## Ga2InN3 (P3m1), neutral gallium-on-nitrogen antisite defect (Ga_{N}) (site 1 of 6), simulation box of 36 atoms
GGA-PBEsol results
mean radial displacement of the defect's first coordination shell (positive outward): 0.351 Å
largest displacement of a host atom: 0.363 Å

## Zr2HfSiO8 (I-4), neutral vacancy on the oxygen sublattice (V_{O}) (3-fold site), simulation box of 24 atoms
GGA-PBE results
mean radial displacement of the defect's first coordination shell (positive outward): -0.055 Å
largest displacement of a host atom: 0.131 Å

## PbSi5C6 (P3m1), neutral silicon-on-carbon antisite defect (Si_{C}) (site 2 of 6), simulation box of 36 atoms
GGA-PBEsol results
mean radial displacement of the defect's first coordination shell (positive outward): 0.272 Å
largest displacement of a host atom: 0.287 Å

## InAlBN3 (Cm), neutral In-on-Al antisite (site 1 of 2), 36-atom cell
GGA-PBEsol results
mean radial displacement of the defect's first coordination shell (positive outward): 0.202 Å
largest displacement of a host atom: 0.300 Å

## GaInAg2O4 (P2/m), neutral indium-on-gallium antisite defect (In_{Ga}), simulation box of 32 atoms
GGA-PBEsol results
mean radial displacement of the defect's first coordination shell (positive outward): 0.140 Å
largest displacement of a host atom: 0.159 Å

## CSi2 (P3m1), neutral vacancy on the carbon sublattice (V_{C}) (site 1 of 2), simulation box of 24 atoms
GGA-PBEsol results
remark: doubtful: the cells may differ in a second way, such as a distortion that only some of them made, so their differences needn't come from the stated change
mean radial displacement of the defect's first coordination shell (positive outward): 0.035 Å
largest displacement of a host atom: 2.006 Å

## ordered GaSb0.5As0.5 (P-4m2), neutral vacancy on the antimony sublattice (V_{Sb}), simulation box of 32 atoms
GGA-PBEsol results
mean radial displacement of the defect's first coordination shell (positive outward): -0.348 Å
largest displacement of a host atom: 0.792 Å

## tungsten mononitride (P6_3mc), neutral vacancy on the nitrogen sublattice (V_{N}), simulation box of 36 atoms
GGA-PBEsol results
mean radial displacement of the defect's first coordination shell (positive outward): -0.114 Å
largest displacement of a host atom: 0.194 Å

## Pt3PdGe2Si2 (Pm), neutral Ge-on-Pd antisite, 32-atom cell
GGA-PBEsol results
mean radial displacement of the defect's first coordination shell (positive outward): 0.044 Å
largest displacement of a host atom: 0.165 Å

## Ga2In2P3As (Cmm2), neutral vacancy on the phosphorus sublattice (V_{P}) (site 2 of 2), simulation box of 32 atoms
r²SCAN results
mean radial displacement of the defect's first coordination shell (positive outward): -0.118 Å
largest displacement of a host atom: 0.499 Å

## Al2Ga2PSb3 (Amm2), neutral Ga-on-Al antisite (next to 2 P and 2 Sb), 32-atom cell
GGA-PBEsol results
mean radial displacement of the defect's first coordination shell (positive outward): -0.002 Å
largest displacement of a host atom: 0.016 Å

## ordered GaSe0.625S0.375 (P3m1), neutral vacancy on the selenium sublattice (V_{Se}) (site 5 of 5), simulation box of 48 atoms
PBE+D3(BJ) results
mean radial displacement of the defect's first coordination shell (positive outward): -0.369 Å
largest displacement of a host atom: 0.375 Å

## CdHgSeTe (R3m), neutral vacancy on the mercury sublattice (V_{Hg}), simulation box of 28 atoms
GGA-PBE results
mean radial displacement of the defect's first coordination shell (positive outward): -0.124 Å
largest displacement of a host atom: 0.268 Å

## Pb2ZrTiO6 (Pm), neutral O vacancy (next to 2 Ti), 30-atom cell
r²SCAN results
mean radial displacement of the defect's first coordination shell (positive outward): 0.199 Å
largest displacement of a host atom: 0.251 Å

## Zn2CdMgS4 (Pm), neutral magnesium-on-zinc antisite defect (Mg_{Zn}) (site 1 of 2), simulation box of 32 atoms
GGA-PBE results
mean radial displacement of the defect's first coordination shell (positive outward): 0.073 Å
largest displacement of a host atom: 0.081 Å

## SnGe7SSe7 (Pm), neutral vacancy on the selenium sublattice (V_{Se}) (site 4 of 7), simulation box of 32 atoms
r²SCAN+rVV10 results
mean radial displacement of the defect's first coordination shell (positive outward): 0.133 Å
largest displacement of a host atom: 0.932 Å

## FeCo3 (Pm-3m), neutral iron-on-cobalt antisite defect (Fe_{Co}), simulation box of 32 atoms
GGA-PBEsol results
mean radial displacement of the defect's first coordination shell (positive outward): 0.016 Å
largest displacement of a host atom: 0.030 Å

## Ge4SnC3 (P3m1), neutral vacancy on the tin sublattice (V_{Sn}), simulation box of 32 atoms
GGA-PBE results
mean radial displacement of the defect's first coordination shell (positive outward): 0.010 Å
largest displacement of a host atom: 0.368 Å

## Al12NbTa2Ti (Pmmm), neutral aluminum-on-tantalum antisite defect (Al_{Ta}), simulation box of 32 atoms
r²SCAN results
mean radial displacement of the defect's first coordination shell (positive outward): 0.020 Å
largest displacement of a host atom: 0.040 Å

## TaTiSi4 (Amm2), neutral titanium-on-tantalum antisite defect (Ti_{Ta}), simulation box of 30 atoms
GGA-PBEsol results
mean radial displacement of the defect's first coordination shell (positive outward): -0.029 Å
largest displacement of a host atom: 0.037 Å

## Al2Ta3Ti3C4 (P3m1), neutral vacancy on the aluminum sublattice (V_{Al}) (next to 6 Al and 6 Ti), simulation box of 48 atoms
r²SCAN results
mean radial displacement of the defect's first coordination shell (positive outward): -0.005 Å
largest displacement of a host atom: 0.077 Å

## NbTiCN (P4/mmm), neutral nitrogen-on-carbon antisite defect (N_{C}), simulation box of 32 atoms
r²SCAN results
mean radial displacement of the defect's first coordination shell (positive outward): 0.050 Å
largest displacement of a host atom: 0.057 Å

## ordered Hg0.5Zn0.5S (P3m1), neutral vacancy on the zinc sublattice (V_{Zn}) (site 3 of 3), simulation box of 36 atoms
GGA-PBE results
mean radial displacement of the defect's first coordination shell (positive outward): 0.045 Å
largest displacement of a host atom: 0.214 Å

## Mg3Li2As2Se (P4/mmm), neutral vacancy on the selenium sublattice (V_{Se}), simulation box of 32 atoms
GGA-PBEsol results
mean radial displacement of the defect's first coordination shell (positive outward): -0.081 Å
largest displacement of a host atom: 0.246 Å

## Pt3Ag (Cmmm), neutral Pt vacancy (site 1 of 2), under +0.5% of biaxial strain in the (110) plane, 32-atom cell
GGA-PBEsol results
mean radial displacement of the defect's first coordination shell (positive outward): -0.032 Å
largest displacement of a host atom: 0.108 Å

## SnSi2Ge3 (Imm2), neutral silicon-on-tin antisite defect (Si_{Sn}), simulation box of 30 atoms
GGA-PBE results
mean radial displacement of the defect's first coordination shell (positive outward): -0.181 Å
largest displacement of a host atom: 0.185 Å

## Ga2AlIn3N6 (P31m), neutral vacancy on the nitrogen sublattice (V_{N}) (next to 1 Ga and 3 In), simulation box of 36 atoms
LDA results
mean radial displacement of the defect's first coordination shell (positive outward): -0.095 Å
largest displacement of a host atom: 0.178 Å

## Ga3InSe3S (P3m1), neutral sulfur-on-indium antisite defect (S_{In}), simulation box of 32 atoms
PBE+D3(BJ) results
mean radial displacement of the defect's first coordination shell (positive outward): 0.040 Å
largest displacement of a host atom: 0.754 Å

## Ca2GeO4 (P21/c), neutral O vacancy (site 4 of 4), 28-atom cell
GGA-PBEsol results
mean radial displacement of the defect's first coordination shell (positive outward): -0.397 Å
largest displacement of a host atom: 0.423 Å

## ordered Sn0.375Ge0.625 (P-43m), neutral vacancy on the tin sublattice (V_{Sn}), simulation box of 32 atoms
GGA-PBEsol results
mean radial displacement of the defect's first coordination shell (positive outward): -0.561 Å
largest displacement of a host atom: 0.582 Å

## TiSi2O6 (C222), neutral vacancy on the oxygen sublattice (V_{O}) (next to 2 Si), simulation box of 36 atoms
GGA-PBEsol results
mean radial displacement of the defect's first coordination shell (positive outward): -0.306 Å
largest displacement of a host atom: 0.348 Å

## Zr2GeSiO8 (Cmm2), neutral vacancy on the zirconium sublattice (V_{Zr}) (site 2 of 2), simulation box of 24 atoms
GGA-PBE results
mean radial displacement of the defect's first coordination shell (positive outward): 0.118 Å
largest displacement of a host atom: 0.164 Å